First-principles data

| Formula | Space group | System | Method | ΔEf [eV] |
|---|---|---|---|---|
| Al3CuRu2 | P4/nmm, tetragonal | neutral Al vacancy defect (8-fold site), 24-site supercell, all Δμ = 0 relative to the elemental phases | PET-OMat-S (machine-learned potential) | 2.24 |